## one Nb atom on a free-standing 1H-MoTe₂ sheet with an O impurity on one Te site of the upper surface
RPBE on r²SCAN+rVV10 geometries results
remark: the same calculation in r2SCAN+rVV10 missed its lab check; the top is a crossing of two electronic states
energy relative to the free atom (at the transition state for passing through): -0.78 eV
energy relative to an adatom on the pristine sheet (at the transition state for passing through): 0.92 eV

## one N atom on free-standing monolayer h-BN with a six-atom pore (one ring) whose 6 edge atoms are each terminated by one H
r²SCAN+rVV10 results
remark: not checked against measurements; roughly relaxed, and needn't be a minimum or a saddle
energy relative to the free atom (held at the neck of the widest channel): 0.70 eV

## one Re atom on suspended single-layer 1H-MoS₂ with two adjacent S2 double vacancies, each an empty column
r²SCAN+rVV10 results
remark: this method missed its lab check
energy relative to the free atom (at the transition state for passing through): -3.96 eV

## Cd adatom on a free-standing InSe monolayer containing a single top-layer Se vacancy
rev-vdW-DF2 on r²SCAN+rVV10 geometries results
remark: the same calculation in r2SCAN+rVV10 missed its lab check
energy relative to the free atom (at the transition state for passing through): 1.05 eV
energy relative to an adatom on the pristine sheet (at the transition state for passing through): 1.20 eV

## one C atom on free-standing monolayer h-BN with a vacancy cluster of one B and its three nearest neighbours
r²SCAN+rVV10 results
remark: not checked against measurements; roughly relaxed, and needn't be a minimum or a saddle
energy relative to the free atom (held at the neck of the widest channel): -0.25 eV

## single lead adatom on suspended monolayer InSe without defects
HSE06+rVV10 on r²SCAN+rVV10 geometries results
remark: the same calculation in r2SCAN+rVV10 missed its lab check
energy relative to the free atom (at the transition state for passing through): 0.22 eV

## one Se atom on free-standing monolayer h-BN with a vacancy cluster of one N and its three nearest neighbours
HSE06-D3(BJ) on r²SCAN+rVV10 geometries results
remark: r2SCAN+rVV10 missed the one such barrier measured; bonds of the sheet break open; the top is no saddle, but the path's highest minimum; partly strain, at r2SCAN+rVV10's lattice constant
energy relative to the free atom (at the transition state for passing through): -6.07 eV
energy relative to an adatom on the pristine sheet (at the transition state for passing through): -5.59 eV

## one Cl atom on free-standing pristine monolayer 1H-MoS2
rev-vdW-DF2 on r²SCAN+rVV10 geometries results
remark: r2SCAN+rVV10 missed the one such barrier measured; bonds of the sheet break open; new bonds form within the sheet; partly strain, at r2SCAN+rVV10's lattice constant
energy relative to the free atom (at the transition state for passing through): 6.59 eV
energy relative to ½ Cl2 (at the transition state for passing through): 8.01 eV

## one Br atom on free-standing graphene with a single C vacancy whose 3 rim atoms are replaced by N
rev-vdW-DF2 on r²SCAN+rVV10 geometries results
remark: r2SCAN+rVV10 missed the one such barrier measured; bonds of the sheet break open; partly strain, at r2SCAN+rVV10's lattice constant
energy relative to the free atom (at the transition state for passing through): 4.91 eV
energy relative to ½ Br2 (at the transition state for passing through): 6.14 eV
energy relative to an adatom on the pristine sheet (at the transition state for passing through): 5.77 eV

## single S atom on a freestanding h-BN monolayer with one B vacancy
rev-vdW-DF2 on r²SCAN+rVV10 geometries results
remark: r2SCAN+rVV10 missed the one such barrier measured; partly strain, at r2SCAN+rVV10's lattice constant
energy relative to the free atom (at the transition state for passing through): -4.16 eV
energy relative to an adatom on the pristine sheet (at the transition state for passing through): -3.18 eV

## one Cl atom on unsupported pristine monolayer WSe₂ in the 1H phase
rev-vdW-DF2 on r²SCAN+rVV10 geometries results
remark: r2SCAN+rVV10 missed the one such barrier measured; bonds of the sheet break open; new bonds form within the sheet; partly strain, at r2SCAN+rVV10's lattice constant
energy relative to the free atom (at the transition state for passing through): 5.31 eV
energy relative to ½ Cl2 (at the transition state for passing through): 6.73 eV

## one F atom on free-standing monolayer 1H-WSe2 with two Se vacancies, one in each face and as close as they can be
RPBE-D3(0) on r²SCAN+rVV10 geometries results
remark: r2SCAN+rVV10 missed the one such barrier measured; bonds of the sheet break open; partly strain, at r2SCAN+rVV10's lattice constant
energy relative to the free atom (at the transition state for passing through): -1.35 eV
energy relative to ½ F2 (at the transition state for passing through): -0.37 eV
energy relative to an adatom on the pristine sheet (at the transition state for passing through): 0.32 eV